When Li2BeS2 (P-4m2) is calculated with GGA-PBE, the magnetic moment per atom is 0.0 μB/atom.
We ran r²SCAN on LaAuGa (P-6m2) and found that its magnetic moment per atom is 0.0 μB/atom.